DFT-HSE06 predicts that CeIn<sub>2</sub> (space group Cmmm) has a density of states within about 0.4 eV of the Fermi level of 0.427 states/eV per atom and a largest spin moment on one atom of 1.036 μB. DFT (LDA) predicts that SbAs (antimony arsenide) (space group Imm2) (remark: doubtful) has a density of states within about 0.4 eV of the Fermi level of 0.144 states/eV per atom. DFT-PBEsol predicts that B<sub>4</sub>Mn<sub>2</sub>W (space group Immm) (+3% isotropic strain within the (010) plane) has a volume of 9 Å³/atom. MACE-MPA-0 (machine-learned potential) predicts that CuLa<sub>2</sub>O<sub>6</sub>Pd (space group R-3) (ε<sub>biax</sub> = +3% in the (0001) plane, all other strains zero) has an energy relative to the unstrained cell of 23.34 meV/atom and a mean in-plane stress, positive in tension of 9.350 GPa. HISS predicts that C<sub>15</sub>H<sub>15</sub>N<sub>3</sub>O<sub>2</sub> (space group P-1) (at a pressure of 4 GPa) has a calculated band gap of 1.9 eV. SOGGA11 gives Ag8In (space group I4/mmm) a volume of 19 Å³/atom. PET-OMAD-S (machine-learned potential) gives Al<sub>3</sub>As<sub>2</sub>In<sub>3</sub>Sb<sub>4</sub> (space group P3m1) a bulk modulus of 49 GPa. DFT-HSE06 gives FrK<sub>2</sub>NbO<sub>4</sub> (space group I-42m) a mean electron effective mass of 0.51 m_e. HSEsol gives Ni3In (space group P63/mmc) (-2.4% uniaxial strain along [0001]) a net magnetic moment of 0.4 μB/atom. HSE06+D3 predicts that CH<sub>6</sub>BF<sub>4</sub>N<sub>3</sub> (space group R3m) (remark: doubtful) has a hole mass (harmonic mean over directions) of 3.891 m_e. DFT-r2SCAN predicts that CrO<sub>6</sub>RuTl (space group P-31m) has a formation energy of -1.3 eV/atom. DFT-r2SCAN predicts that Ba<sub>4</sub>IrSe<sub>6</sub> (space group R-3c) has a density of 6.017 g/cm³, a mean distance to the nearest neighbour of 2.824 Å, a lattice constant a of 12.28 Å, a lattice constant c of 15.41 Å and a mean distance from the Se site to its first shell of neighbours of 2.582 Å. r²SCAN0 predicts that GeS<sub>2</sub> (germanium disulfide) (space group P4<sub>2</sub>/nmc) (uniaxial strain ε = +1% along [001]) has a calculated smallest direct gap of 3.591 eV. DFT-HSE06 predicts that H<sub>5</sub>MnSc (space group C2/c) (remark: doubtful) has a formation energy of 0.0 eV/atom. MS2 gives Pd3In (space group Pm-3m) (+1.6% uniaxial strain along [111]) a density of states within about 0.2 eV of the Fermi level of 0.812 states/eV per atom, a mean Fermi velocity of 3.640 10⁵ m/s, an energy relative to the unstrained cell of 2.370 meV/atom and a uniaxial stress, positive in tension of 3.030 GPa. DFT-PBEsol gives Na2InGaS4 (space group Amm2) a volume of 25 Å³/atom.